DFT results

With HSE06 on r2SCAN geometries, we obtain for the nearest metal to an H on metal at an O vacancy holding one H (charge -1; with two electrons trapped on metals) in amorphous oxide with a metal composition of In:Ga:Zn = 2:1:1 (remark: such values missed their lab check; a learned potential made the glass; most sites may ionize in a larger cell; some sites aren't minima in HSE06; some sites include a lasting rearrangement of the glass; most sites are probably less stable than at charge +1) a ⁷¹Ga nuclear quadrupole coupling constant C_Q (mean absolute value, 6 sites with Ga in that position) of 21.7 MHz, a smallest magnitude of the ⁷¹Ga quadrupole coupling constant C_Q over 6 sites where the metal is Ga of 14.2 MHz, a ⁷¹Ga nuclear quadrupole coupling constant C_Q (largest absolute value, 6 sites with Ga in that position) of 28.9 MHz and a SD (1σ) of absolute ⁷¹Ga C_Q values (6 Ga sites) of 5.9 MHz.
Calculations on the nearest metal to an H on metal at an O vacancy holding two H (charge +2) in non-crystalline InGaZnO4 formed by cooling at 3 kelvin per picosecond with DFT (r2SCAN) (remark: such values missed their lab check; a learned potential made the glass; some sites include a lasting rearrangement of the glass) yield a ⁷¹Ga nuclear quadrupole coupling constant C_Q (mean absolute value, 5 sites with Ga in that position) of 14.8 MHz, a smallest magnitude of the ⁷¹Ga quadrupole coupling constant C_Q over 5 sites where the metal is Ga of 7.5 MHz, a ⁷¹Ga nuclear quadrupole coupling constant C_Q (largest absolute value, 5 sites with Ga in that position) of 24.2 MHz and a SD (1σ) of absolute ⁷¹Ga C_Q values (5 Ga sites) of 6.0 MHz.
With HSE06 on r2SCAN geometries, we obtain for a metal with a share of the trapped electrons at an O vacancy (charge 0) in amorphous indium gallium oxide with an atomic In:Ga ratio of 1:1 (remark: such values missed their lab check; a learned potential made the glass; some sites may ionize in a larger cell; some sites aren't minima in HSE06; some sites include a lasting rearrangement of the glass) a ⁷¹Ga nuclear quadrupole coupling constant C_Q (mean absolute value, 14 sites with Ga in that position) of 21.0 MHz, a smallest magnitude of the ⁷¹Ga quadrupole coupling constant C_Q over 14 sites where the metal is Ga of 13.0 MHz, a ⁷¹Ga nuclear quadrupole coupling constant C_Q (largest absolute value, 14 sites with Ga in that position) of 40.2 MHz, a SD (1σ) of absolute ⁷¹Ga C_Q values (14 Ga sites) of 6.7 MHz, a size of the quadrupole coupling C_Q of ⁷¹Ga (mean over the 11 sites where it's bonded to 3 O) of 22.1 MHz and a size of the quadrupole coupling C_Q of ⁷¹Ga (mean over the 3 sites where it's bonded to 4 O) of 16.9 MHz.
Calculations on the nearest metal to an H on metal at an O vacancy holding one H (charge +1) in amorphous gallium zinc oxide with an atomic Ga:Zn ratio of 1:2 with HSE06 on r2SCAN geometries (remark: such values missed their lab check; a learned potential made the glass; some sites include a lasting rearrangement of the glass) yield a ⁷¹Ga nuclear quadrupole coupling constant C_Q (mean absolute value, 4 sites with Ga in that position) of 22.7 MHz, a smallest magnitude of the ⁷¹Ga quadrupole coupling constant C_Q over 4 sites where the metal is Ga of 9.2 MHz, a ⁷¹Ga nuclear quadrupole coupling constant C_Q (largest absolute value, 4 sites with Ga in that position) of 35.9 MHz and a SD (1σ) of absolute ⁷¹Ga C_Q values (4 Ga sites) of 12.1 MHz.